Ir₅Ru (110) (P4/mmm, #123) (3.8 Å film) was studied in PET-OMat-S (machine-learned potential), where its surface energy per unit area equals 2.86 J m-2.
Within DFT-HSE06, FePt₄ (110) (I4/m, #87) (8.7 Å film) (remark: doubtful: it includes the strain energy of another functional's geometry) is found to have a surface energy per unit area of 2.14 J m-2.
Ca₈Rh (Fm3̄m, #225) was studied in DFT-HSE06, where its theoretical electronic band gap equals 0.00 eV.
Within DFT (LDA), ordered Ge₀.₇₅Si₀.₂₅ (001) (P2₁/m, #11) (13.0 Å film, hydrogen-capped) is found to have a theoretical electronic band gap of 0.45 eV.